{"compound": "single Co adatom on Pd-substituted Al(111) (Pd in 1/4 of the top layer)", "method": "r²SCAN+rVV10", "remark": "the adatom is metastable, as it's lower once it enters or rearranges the surface; functionals disagree on its spin; the added element's arrangement is assumed", "shortest distance to an Al atom at the most stable adsorption site [Å]": 2.26, "vertical distance above the outermost atom of the clean surface, at the minimum-energy site [Å]": 1.56, "magnitude of the Hirshfeld atomic spin population N↑ − N↓ of the adatom at the minimum-energy site [μB]": 1.08}